Calculated properties

We ran r²SCAN+U on MgFeNpO6 (P-31c) and found that its ΔE_hull is 176 meV atom⁻¹ and its density ρ is 6.66 g cm⁻³. When Ca3PdAg2 (Cmmm) is calculated with DFT (r2SCAN), the Fermi-level density of states is 0.56 per eV per atom.